First-principles data

compound, case, theory, remark, thermodynamic energy threshold E_thr at 0 K [eV]
the gas-phase dissociative ionization e⁻ + GeF(hmds) → GeF⁺ + hmds + 2 e⁻, hmds: bis(trimethylsilyl)amido, PBE0-D3(BJ)//ωB97X-D3(BJ), not checked against measurements, 11.51
gas-phase dissociative electron attachment e⁻ + La(NH2)(NMe2)2 → La(NMe2)2 + NH2⁻, -, B2GP-PLYP-D3(BJ)//ωB97X-D3(BJ), not checked against measurements, 3.28
gas-phase dissociative electron attachment e⁻ + Sn(OH)(iPr-amd) → Sn(OH) + iPr-amd⁻, "iPr-amd: N,N'-diisopropylacetamidinato", B2GP-PLYP-D3(BJ)//ωB97X-D3(BJ), not checked against measurements, 1.79
gas-phase ion-pair formation e⁻ + SiMe3(CF3) → SiMe3⁺ + CF3⁻ + e⁻, -, CCSD(T)//ωB97X-D3(BJ), not checked against measurements, 8.54
the gas-phase dissociative ionization e⁻ + CoCp(CO)(CNMe) → Co(CO)(CNMe) + Cp⁺ + 2 e⁻, CNMe: methyl isocyanide, B2GP-PLYP-D3(BJ)//ωB97X-D3(BJ), not checked against measurements; spin-contaminated, 11.75
gas-phase reaction HfCl₃(hmds) + e⁻ → HfCl₃ + hmds⁻, hmds: bis(trimethylsilyl)amido, ωB97M-V//ωB97X-D3(BJ), not checked against measurements, 2.46
gas-phase dissociative electron attachment e⁻ + HfCl3(OEt) → HfCl2(OEt)⁻ + Cl, -, CCSD(T)//ωB97X-D3(BJ), not checked against measurements, 4.21
gas-phase dissociative electron attachment e⁻ + RuH(iPr-amd)(CO)2 → RuH(iPr-amd)(CO)⁻ + CO, "iPr-amd: N,N'-diisopropylacetamidinato", ωB97M-V//ωB97X-D3(BJ), not checked against measurements, 0.63